Within r2SCAN+rVV10, the band of the C-C stretch of CH3 bonded to C (mixed with the antisymmetric N-C stretch of CH2 bonded to C and N; rock of CH3 bonded to C; one mode per cell) at the reacting site after the step O-SiMe3* + SiH2(NEt2)2 → O-SiH2(NEt2)* + SiMe3(NEt2) (earlier: SiMe3(NMe2) binds at O-H and loses NMe2 as HNMe2) on α-cristobalite SiO2(101) with 4.9 single silanols per nm² (1.6 nm² cell) (remark: such values missed their lab check in r2SCAN+rVV10; the product may have lower forms) is found to have a harmonic wavenumber of 1075 1/cm.